DFT results

[LAK on r2SCAN geometries] low-density amorphous structure of InGaZnO₄ at 5.24 grams per cubic centimetre, Ga atom (bonded to 4 O at 1.86 to 1.93 Å), undefected host, quenched structure no. 5 (remark: such values missed their lab check; a learned potential made the glass): ⁷¹Ga C_Q = 22.5 MHz